Computed values

Q: What does PBEsol on r2SCAN geometries give for Mo on Ti's site at the top of the slip by 1/3[-12-10] on (10-10) in Ti in P63/mmc (remark: not checked against measurements)?
A: The segregation energy at the site closest to the fault plane (negative = bound) is -0.355 eV and the E$_{seg}$ at the most stable site near the fault, negative for binding is -0.381 eV.

Q: What does PBEsol ΔSCF on r2SCAN+rVV10 geometries give for a C atom (in C5H9N2, which has no bond to the surface; bonded to 3 H and N; C-N 1.45 Å) of reacted 1,3-dimethylimidazol-2-ylidene (turned into C5H9N2 (with H from the slab, with no bond to the surface)) on a-SiO$_{2}$ with 2.1 OSiMe3/nm² and 2.1 OH/nm² (θ = 0.69 nm⁻²) (remark: not checked against measurements; one small patch, and a learned potential made the glass; the surface is metastable, as it has a lower form; other products may be lower)?
A: The core-level C 1s binding-energy shift (relative to C bonded to 3 H and N in gaseous IMe) is 0.49 eV.